- a-SiO2 (4.1 OH/nm²), reaction O-[C3H9Si]* + HfI4 → O-HfI3* + [C3H9Si]I at a full inhibitor layer of (dimethylamino)trimethylsilane (bound by SiMe3(NMe2) + H* → SiC3H9* + C2H7N; 2.8 per nm²), 1.45 nm² supercell: r2SCAN+rVV10 (remark: one patch of a glass that a learned potential made; the slab has a lower form) Bader charge of the reacting O atom at the transition state -1.54 e, Bader charge of the reacting Si atom at the transition state 2.75 e, Bader charge of the reacting Hf atom at the transition state 2.18 e, Bader charge of the reacting I atom at the transition state -0.50 e
- vacuum-separated HfO2 (111) slab containing 5 cation layers and constructed from the monoclinic structure (space group P21/c), H2O adsorbed on both faces, 4 per 49 Å² on each: r2SCAN+rVV10 (remark: not checked against measurements) change from the bulk in the spacing between cation layers 1 and 2 (counted from the surface, mean of both faces) 0.2 %, change from the bulk in the spacing between cation layers 2 and 3 (counted from the surface, mean of both faces) 0.2 %
- InGaZnO4 in #10, W–vacancy complex (W(In)–V(In)), Ga and Zn ordered in rows, charge +2, spin 1, on the In site with 6 O at a mean 2.19 Å and the In site with 6 O at a mean 2.19 Å, about C2 symmetry, nucleus: O with 2 Ga at 1.90 Å and 1 Zn at 1.99 Å, 2.85 Å from the atom with the most spin, mean of 2 alike: HSE06 net p spin on the atom (in its PAW sphere) 0.022 electrons
- elementary step CHC(O)CHCCHC* + * → CCHCCHCO* + CH* on Ru(0001): rev-vdW-DF2 (remark: not checked against measurements) reaction energy (each species adsorbed separately) -0.79 eV